DFT results

## AlN (aluminum nitride), B_{Al}–Y_{Al} complex, charge 0, atom: Y with 5 N at 2.15 to 2.68 Å, part of the defect
PBEsol ΔSCF on r2SCAN geometries results
remark: such values missed their lab check, which had only other elements
core-level Y 3d binding-energy shift (relative to Y on Al's site at charge 0): 0.23 eV

## monoclinic hafnium oxide (#14), Sc_{Hf}–Y_{Hf} complex, charge 0, atom: Y with 7 O at 2.17 to 2.36 Å, part of the defect
r2SCAN ΔSCF results
remark: such values missed their lab check, which had only other elements
core-level Y 3d binding-energy shift (relative to Y on Hf's site at charge -1): 0.37 eV
initial-state part of the Y 3d shift (relative to Y on Hf's site at charge -1): 0.37 eV
final-state (screening) part of the Y 3d shift (relative to Y on Hf's site at charge -1): 0.00 eV

## HfZrO4 (HZO) (#7), C_{O}–Y_{Hf} complex, polar orthorhombic phase, Hf and Zr in alternate (001) planes, charge +1, on the O site with 2 Zr at 2.04 to 2.16 Å and 1 Hf at 2.13 Å, atom: Y with 7 O at 2.15 to 3.00 Å, part of the defect
HSE06 ΔSCF on r2SCAN geometries results
remark: such values missed their lab check, which had only other elements
core-level Y 3d binding-energy shift (relative to Y on Hf's site at charge -1): 0.61 eV